First-principles data

| compound | symmetry | system | functional | remark | V/N [Å^3/atom] |
|---|---|---|---|---|---|
| Sn3MoSe2Te6 | #156 | - | r2SCAN+rVV10 | - | 28.3 |
| A15 Mo3Ge | Pm-3n | at 6 GPa | LDA | - | 14.3 |
| Cd2Hg3ZnS6 | #8 | at 2 GPa | Stillinger-Weber (force field) | - | 23.4 |
| TiPtAu | #107 | - | SevenNet-0 (machine-learned potential) | - | 16.4 |
| Au5NiBi | P4/mmm | - | PBEsol | - | 18.9 |
| In2PbCl2Br2 | #12 | -2.4% biaxial strain parallel to (001) | r2SCAN+rVV10 | - | 32.7 |
| BaIrPtO6 | P312 | +1% biaxial strain in the (0001) plane | PBEsol | doubtful | 15.1 |
| SnGe11Si2 | R3m | - | PBEsol | - | 23.1 |
| Cu2InGaTe4 | Fmm2 | - | PBEsol | - | 28.1 |
| Zr4WN4 | #87 | - | PBEsol | - | 12.4 |
| Pb2SeTe | #123 | - | PET-OMAD-S (machine-learned potential) | - | 31.1 |
| Cr3Pd4 | #139 | - | r²SCAN | - | 13.4 |
| Cr2S3Se | P3m1 | +1% biaxial strain in the (0001) plane | r2SCAN+rVV10 | - | 17.3 |
| Fe3CoSi4 | #146 | - | r²SCAN | doubtful | 10.8 |
| BiNiO3 | #161 | -1% strain applied along the [0001] axis | PET-OMAD-S (machine-learned potential) | - | 11.0 |
| ScRh4In3 | R-3m | - | HSE06 | - | 16.3 |